Calculated properties

- GaAl2PAs2 (P3m1, no. 156): PET-OMat-S (machine-learned potential) volume 23 Å³/atom
- Ga3P2Sb (P3m1): PBE volume 24 Å³/atom